First-principles data

| crystal | symmetry | case | functional | result |
|---|---|---|---|---|
| TaCr2CN2 | Amm2 | - | PBEsol | density of states within about 0.2 eV of the Fermi level 0.421 states/eV per atom; spin polarisation near the Fermi level 29.40 %; largest spin moment on one atom 0.363 μB |
| CoNi₂Si₆ | I4/mmm | +2% uniaxial strain along [100] | r2SCAN | density of states within about 0.2 eV of the Fermi level 0.158 states/eV per atom |